crystal  symmetry  system  functional  remark  result  experimental value
vesignieite BaH2Cu3V2O10  C2/m  neutral Va_Cu (2-fold site), 36-atom supercell  PBEsol+DMFT  not the ground state  maximum long-time d-shell magnetic moment in the paramagnetic phase 0.966 μ_B; max. d-shell μ_inst 1.108 μ_B  -
Co2CaSi2N  I4/mmm  B_N, site fraction 1/5  DFT (r2SCAN)  -  DOS near EF (about ±0.4 eV) 0.404 states/eV per atom  -
PdN2O6  -  two-dimensional (2D) nanosheet  DFT (PBEsol)  -  electron affinity (EA) 5.28 eV  -
AlCu2Ba(10-10) slab  R-3m  7.4 Å thin film  HSEsol  doubtful  DOS near EF (about ±0.2 eV) 0.406 states/eV per atom  -
WPt3  P63/mmc  -  SCAN+rVV10  doubtful: it includes the strain energy of another functional's geometry  enthalpy of formation -0.29 eV per atom  -
CdTe  Pbca  (001) surface, 8.0 Å film  DFT (r2SCAN)  -  electron affinity (EA) 3.66 eV  CdTe (zinc blende, F-43m): electron affinity = 4.28 eV (300 K)
Ga3AlIn3P2As5  Cm  -  DFT (PBEsol)  -  incompressibility 66 GPa  -
TaHfGe(001) slab  P4/nmm  7.4 Å thin film  DFT (r2SCAN)  -  E_vac − EF 3.03 eV  -